## Ga_Ge at the a-Ti0.33(Si,Ge)0.67/Si0.5Ge0.5 contact (plane 5, site 3, 1 Ge + 3 Si neighbours, sample 4)
HSE06 + SOC results
segregation energy E_seg from the bulk: -0.467 eV
ΦBn shift: 1.01 eV

## P-doped a-Ti0.50(Si,Ge)0.50/Si0.5Ge0.5 contact stack (wide sample 10, dopant occupying Ge site 5 in the film, next to 3 Ti, 1 Ge and 1 Si)
PET-MAD (a learned potential, unrelaxed) results
segregation energy E_seg from the bulk: -0.859 eV

## Si0.5Ge0.5/amorphous Ti0.50(Si,Ge)0.50 interface (sample 13) with Se in place of Si at site 2 of layer 3 (neighboring atoms: 1 Ge and 3 Si)
HSE06 + SOC results
segregation energy E_seg from the bulk: -1.78 eV
ΦBn shift: -0.640 eV

## In for Si in plane 1 (site 1, with 2 Ti and 3 Si as neighbours) at a contact of amorphous Ti0.50Si0.50 on Si, wide sample 1
r2SCAN (VASP, unrelaxed, spin orbit: False) results
segregation energy E_seg from the bulk: -0.673 eV
ΦBn shift: -0.0448 eV

## Sb-for-Si substitution in layer 4 of wide a-Ti0.50(Si,Ge)0.50/Si0.5Ge0.5 interface sample 6 (site 1, NN: 1 Ge + 3 Si)
PET-MAD (a learned potential, unrelaxed) results
segregation energy E_seg from the bulk: -0.0215 eV

## B-for-Si substitution in layer 2 of a-Ti0.50Si0.50/Si interface sample 26 (site 2, NN: 1 Ti + 4 Si)
r2SCAN (VASP, relaxed) results
segregation energy E_seg from the bulk: -0.786 eV
ΦBn shift: 0.0898 eV
dopant-induced volume change ΔV: -13.3 Å³

## Ga-doped a-Ti0.50Si0.50/Si contact (sample 7, dopant on Si site 4 in plane 4, with 4 Si neighbors)
r2SCAN (VASP, relaxed) results
segregation energy E_seg from the bulk: -0.517 eV
ΦBn shift: 0.637 eV
dopant-induced volume change ΔV: 1.24 Å³

## amorphous Ti0.50Si0.50 contact on Si (sample 3) with Sb in place of the Si atom at site 4 in the film (adjacent to 7 Ti and 3 Si)
PET-MAD (a learned potential, unrelaxed) results
segregation energy E_seg from the bulk: 1.24 eV